We ran r2SCAN on P on the S site next to F on the S site in 2H-molybdenum disulphide (space group #194) and found that its (0/−) level relative to the valence band maximum is 0.85 eV.
When Tb on the Ag site in silver ditungstate (space group #2) (Wyckoff site 2i, x = 0.22, y = 0.83, z = 0.54) is calculated with r2SCAN with HSE06 band edges, the non-4f unpaired-electron count for net charge +2 is 0.00, the non-4f unpaired-electron count for net charge +1 is 1 and the non-4f unpaired-electron count for net charge 0 is 0.00.
When a neutral missing Rb atom in Rb₂CuVS₄ (space group #70) (Rb-rich chemical potentials) is calculated with r2SCAN+rVV10, the formation energy E_f is 3.80 eV.
We ran r2SCAN+rVV10 on a stannous sulfate(011) slab (space group #2) (Sn termination above 2 O) and found that its bulk CBM minus lowest unoccupied surface-state energy is 0.27 eV and its tensile surface stress τ averaged over in-plane directions is -0.1 N/m.
When lanthanum heptatantalate (space group #188) is calculated with r2SCAN, the E_hull is 0.0 meV per atom, the cohesive energy is 7.42 eV atom⁻¹, the crystal density is 8.40 g/cc and the heat of formation with spin-orbit effects included is -3.208 eV atom⁻¹.
We ran r2SCAN+rVV10 with HSE06 band edges on I on the Se site in BiIn₂Se₄ (space group #126) (in the growth environment that most promotes this defect) (remark: further charges may be stable) and found that its formation energy in the +1 charge state with the Fermi level at the valence band maximum is -0.21 eV and its formation energy in the -1 charge state with the Fermi level at the valence band maximum is 3.46 eV.
We ran r2SCAN with HSE06 band edges on Y on the Zr site in polar orthorhombic zirconium dioxide and found that its photoluminescence linewidth at room temperature for recombination of a conduction-band electron with the defect in charge state 0 is 0.64 eV.
When interstitial Cl (Clᵢ) diffusion in tungsten disulfide (bulk 2H, q=-1) is calculated with CCSD(T) embedded in RPA+ (remark: r2SCAN's barrier changed by -0.32 eV from the smaller supercell to the larger, so it may not be converged in the cell's size; r2SCAN's value in the smaller cell, where this and the later corrections are taken, differs from the larger cell's by 0.30 eV; The program warned of gap_may_close; this method missed its lab check), the Em in the (0 0 1) plane is 1.51 eV.
We ran r2SCAN on a missing O atom next to Ti on the Hf site in monoclinic hafnia (space group #14) and found that its (2+/+) level relative to the valence band maximum is 2.55 eV, its (+/0) level relative to the valence band maximum is 3.39 eV, its (0/−) level relative to the valence band maximum is 3.74 eV and its (−/2−) level relative to the valence band maximum is 4.38 eV.
We ran HSE06 on B on Si's site in Ca5Si2O8(CO3) (space group P21/c) (site 4e at 0.44 0.22 0.37) and found that its (+/0) level relative to the valence band maximum is 0.75 eV, its (+/0) level's depth below the conduction band minimum is 5.64 eV, its (0/−) level relative to the valence band maximum is 1.32 eV and its (0/−) level's depth below the conduction band minimum is 5.07 eV.
When a self-trapped electron in C16H16O5S (space group P-1) is calculated with r2SCAN+rVV10 (remark: no self-trapped carrier was found), the EST is 0.00 eV.
When a H interstitial in BaRh₂Ge₄S₆ (space group #61) (in the growth environment that most promotes this defect) is calculated with r2SCAN with HSE06 band edges (remark: further charges may be stable), the defect formation energy with EF halfway between the VBM and CBM is 1.34 eV.